First-principles data

Calculations on Lu3Sc2Al3O12 garnet with DFT-r2SCAN yield a pressure derivative of the average refractive index (dn/dP) of 0.49 10⁻³ per GPa, a stress-optical constant C_max of 2.24 per TPa, a maximum acousto-optical figure of merit n⁶p²/(ρv³) for longitudinal sound waves of 0.15 10⁻¹⁵ s³/kg and a maximum n⁷p²/(ρv) for Brillouin scattering of 13.5 10⁻⁹ m² s/kg.

With DFT-HSE06, we obtain for Ag2MgF8 in P21/c a calculated smallest direct gap of 3.56 eV.